Simulation summary

Task: estimate the DFT-r2SCAN result for Sc3MgGa2 in P4/mmm.
Answer: permittivity at 633 nm (ε1) -5.8 and permittivity at 633 nm (ε2) 25

Task: estimate the DFT-r2SCAN result for Sr2Au3Ga2 in Cmcm.
Answer: resistivity times mean free path along worst axis 28.4 ×10⁻¹⁶ Ω m²

Q: What does DFT-r2SCAN give for ordered Zr0.25Ti0.75 in Cmcm?
A: The bulk modulus is 108 GPa.

Task: estimate the DFT-r2SCAN result for Sm2MgGe2 in P4/mbm.
Answer: field gradient Vzz (Mg) -0.39 ×10²¹ V/m², field gradient's asymmetry (Mg) 0.00, quadrupole coupling size (Mg) 1.90 MHz, highest NQR line (Mg) 0.569 MHz, field gradient Vzz (Ge) 9.13 ×10²¹ V/m² and field gradient's asymmetry (Ge) 0.95

Q: What does DFT-r2SCAN give for Y3Au2In3 in P-62m?
A: The interband ε2 (3 eV) is 14 and the interband ε2 (5 eV) is 5.0.

Q: What does r2SCAN+rVV10 give for LaYAg2Sb4 in P4mm (remark: metallic, and in good metals electrons carry most of the heat)?
A: The bulk over shear modulus is 1.99, the longitudinal sound speed is 3.95 km/s, the transverse sound speed is 2.17 km/s, the mean sound speed is 2.41 km/s, the Debye temperature is 245 K and the minimum lattice thermal conductivity is 0.53 W/(m K).

Q: What does r2SCAN+rVV10 give for C14H12CdN4O5S2 in C2/c?
A: The field gradient Vzz (Cd) is 6.76 ×10²¹ V/m², the field gradient's asymmetry (Cd) is 0.34, the field gradient Vzz (S) is 21.1 ×10²¹ V/m², the field gradient's asymmetry (S) is 0.25, the quadrupole coupling size (S) is 35.4 MHz and the highest NQR line (S) is 17.9 MHz.

Task: estimate the DFT-r2SCAN result for TaNb6Ga in Pm-3.
Answer: permittivity at 633 nm (ε1) -5.1 and permittivity at 633 nm (ε2) 28

Task: estimate the r2SCAN+rVV10 result for RbInP2Se7 in C2.
Answer: electrons per atom (filled shells, Se 4p) 4.4 and band centre from the valence band top (filled shells, Se 4p) -2.31 eV

Q: What does DFT-r2SCAN give for SrMnRuP2 in I-4m2?
A: The log moment slope with log volume is 0.75 and the hydrostatic bulk modulus is 76.8 GPa.

Q: What does DFT-r2SCAN give for TiAgZn2 in P4/mmm?
A: The bulk modulus is 112 GPa.

Q: What does DFT-r2SCAN give for Fe2Pd6B in Fm-3m?
A: The nearest neighbours (Pd–B) is 2.04 Å and the nearest neighbours (Fe–Pd) is 2.81 Å.